Crystal & Symmetry & Case & Functional & Calculated band gap [eV] \\
\hline
Co$_{2}$La(11$\bar{2}$0) slab & P6/mmm, no. 191 & 9.7 Å thick & AM05 & 0.0 \\